First-principles data

Formula & Space group & Case & Functional & Remark & Result \\
\hline
C13H10N4O4 & P-1 & - & r²SCAN+rVV10 & - & conduction-band density-of-states effective mass 4.4 m₀; effective conduction band density of states (300 K) 2.3e+20 cm^-3; splitting between the lowest and second-lowest conduction bands 0.06 eV; valence-band hole effective mass 5.6 m₀; hole density-of-states effective mass 7.9 m₀; 300 K effective density of valence-band states NV 5.6e+20 cm^-3 \\
La3MgAl2 & P-3m1 & - & r2SCAN & - & unscreened plasma frequency 1.97 eV; rms Fermi velocity ⟨v_F²⟩^(1/2) 2.68 ×10⁵ m/s; ρλ 38.5 ×10⁻¹⁶ Ω m²; smallest principal plasma frequency 1.79 eV; maximum plasma frequency 2.05 eV; resistivity scaling figure of merit ρλ for the best axis 37.5 ×10⁻¹⁶ Ω m² \\
NaTl2TiI6 & P1 & - & r²SCAN+U+rVV10 & - & total magnetic moment per atom 0.10 Bohr magnetons per atom \\
Lu5Si3 & P63/mcm & - & r2SCAN & - & 11 component of the elastic stiffness tensor in Voigt notation 200 GPa; 12 component of the elastic stiffness tensor in Voigt notation 47.5 GPa; 13 component of the elastic stiffness tensor in Voigt notation 33.6 GPa; 33 component of the elastic stiffness tensor in Voigt notation 147 GPa; 44 component of the elastic stiffness tensor in Voigt notation 62.2 GPa \\
Y2Mn2Ni15 & R-3m & - & r2SCAN & - & site-resolved magnetic moment (Y) -0.10 μB; site-resolved magnetic moment (Mn) 3.66 μB \\
La3Co3Ag & P63/m & - & r2SCAN & - & occupation n_5d per La atom 2.4; occupied La 5d band centre relative to EF -1.60 eV; occupation n_4f per La atom 0.2; occupied La 4f band centre relative to EF -1.38 eV; occupation n_3d per Co atom 7.8; occupied Co 3d band centre relative to EF -2.10 eV \\
K2BaCeF8 & I-4m2 & - & r²SCAN shifted to the HSE06 gap & - & refractive index perpendicular to the c axis at 589 nm 1.54; real part of the refractive index for E ∥ c at 589 nm 1.55 \\
NiCrTiS4 & Imma & - & r2SCAN & - & occupation n_3d per Ni atom 8.7; occupied Ni 3d band centre relative to EF -2.10 eV; occupation n_3d per Cr atom 4.7; occupied Cr 3d band centre relative to EF -2.85 eV; occupation n_3d per Ti atom 2.6; occupied Ti 3d band centre relative to EF -3.42 eV \\
Mg3Ru2Ga3 & P-62m & - & r2SCAN & - & average Bader volume of Mg 7.6 Å^3; average Bader volume of Ru 21.5 Å^3; average Bader volume of Ga 20.3 Å^3 \\
ZnNiCr4O8 & Cm & - & r²SCAN+U & - & average Bader volume of Zn 10.6 Å^3; average Bader volume of Ni 11.0 Å^3; average Bader volume of Cr 7.6 Å^3; average Bader volume of O 11.6 Å^3 \\
CaZrPd6 & P4/mmm & - & r2SCAN & - & occupation n_4d per Zr atom 2.7; occupied Zr 4d band centre relative to EF -3.07 eV; occupation n_4d per Pd atom 9.4; occupied Pd 4d band centre relative to EF -2.60 eV \\
La3YbCu2O8 & P4mm & - & r2SCAN & - & hole effective mass mh* in the (001) plane 0.37 m₀ \\
SrCa5Zn6 & Cmmm & - & r2SCAN & - & B0 35 GPa \\
Bi2ZnCoO6 & R3 & - & r²SCAN+U & - & total magnetic moment per atom 0.00 Bohr magnetons per atom \\
SrC & C2/m & - & r²SCAN+rVV10 & - & mean atomic volume 27.6 Å3/atom \\
MgRu2Ge & Cmcm & - & r2SCAN & - & N(EF) 0.49 per eV per atom \\
LiSb3O4I2 & Amm2 & - & r²SCAN shifted to the HSE06 gap & - & refractive index in the long-wavelength limit 2.57; electronic part of the relative permittivity (εel) 6.61; n(589 nm) 2.80; zero-frequency electronic birefringence Δn(0) 0.160; Δn(589 nm) 0.214; optical absorption edge at 1 μm⁻¹ (direct transitions only) 2.76 eV \\
Zr3TaTe8 & R-3m & - & r²SCAN+rVV10 & - & mean Bader charge on zirconium atoms 1.72 e; mean Bader charge on tantalum atoms 1.42 e; mean Bader charge on tellurium atoms -0.82 e \\
Li2Ba2UO6 & R-3m & - & r²SCAN shifted to the HSE06 gap with spin–orbit coupling & - & refractive index in the long-wavelength limit 1.90; electronic part of the relative permittivity (εel) 3.63; n(589 nm) 1.94; zero-frequency electronic birefringence Δn(0) 0.072; Δn(589 nm) 0.077; Vd 37 \\
Ba2TeSe & R-3m & - & r²SCAN+rVV10 & - & energy above hull (E_hull) 12 meV per atom; E_coh 4.66 eV per atom; density 5.06 g/cm³; spin-orbit-corrected formation energy per atom -2.239 eV per atom \\
SmYS2Br2 & Pmm2 & - & HSE06 & 4f levels left out & theoretical minimum direct band gap 3.75 eV \\
C16H28CuN4O14 & P-1 & - & r²SCAN+rVV10 & - & mean atomic volume 8.4 Å3/atom \\
FePt5 & P-62m & - & r2SCAN & - & Fermi-level DOS projected onto Fe 3d orbitals (per eV per Fe atom) 0.35; Fermi-level DOS projected onto Pt 5d orbitals (per eV per Pt atom) 0.66 \\
CaCu5In & I-4m2 & - & r2SCAN & - & CIE L* 85; redness (a*) 6; b* coordinate in CIELAB colour space 13; C*ab 14 \\
Hf2VB6 & P6/mmm & - & r2SCAN & - & V quadrupolar coupling constant CQ (absolute value) 1.11 MHz; V NQR frequency ν_NQR (highest line) 0.239 MHz; main component Vzz of the EFG tensor at B -0.44 ×10²¹ V/m²; B-site field-gradient asymmetry parameter 0.27; B quadrupolar coupling constant CQ (absolute value) 0.430 MHz; B NQR frequency ν_NQR (highest line) 0.218 MHz \\
Ag2MnAlTe4 & I-4 & - & r²SCAN+rVV10 & - & magnetisation μ0M 0.19 T; degree of spin polarisation at the Fermi energy 100 % \\
Na3Ba2EuBiSb2 & Amm2 & - & r²SCAN+rVV10 & - & total magnetic moment per atom 0.78 Bohr magnetons per atom \\
InVTe3 & P21/m & - & r²SCAN+rVV10 & - & occupation n_5s per In atom 1.2; barycentre of the filled part of the In 5s band referenced to the valence band edge Ev -5.91 eV; occupation n_5p per In atom 1.7; occupation n_3d per V atom 3.8; barycentre of the filled part of the V 3d band referenced to the valence band edge Ev -1.32 eV; occupation n_5s per Te atom 1.8 \\
LiBaPuO5 & C2/c & - & r²SCAN+U & - & mean atomic volume 15.9 Å3/atom \\
ZrP2 & Pnma & - & r2SCAN & metallic, and in good metals electrons carry most of the heat & electronic part of the thermal conductivity at 300 K derived from the electrical resistivity via the W–F law 18 W m-1 K-1; ratio of bulk modulus to shear modulus 1.55; longitudinal sound velocity 6.97 km s⁻¹; transverse sound velocity 4.11 km s⁻¹; mean sound speed 4.55 km s⁻¹; T_Debye 528 K; κ_min 1.3 W m-1 K-1 \\
La3RhIrPtSn3 & P-6 & 119Sn nuclear gamma resonance (NGR) spectrum & r2SCAN & - & Sn IS vs. CaSnO3 or SnO2 1.80 mm/s; ΔEQ(Sn) 0.96 mm/s; main component Vzz of the EFG tensor at Sn -10.4 ×10²¹ V/m²; Sn-site field-gradient asymmetry parameter 0.81 \\
C14H24Si2 & C2/m & - & r²SCAN+rVV10 shifted to the HSE06 gap & - & refractive index at 589 nm nearly parallel to a* 1.67; refractive index at 589 nm for light polarized along b 1.69; refractive index at 8° from [001] at a wavelength of 589 nm 1.69 \\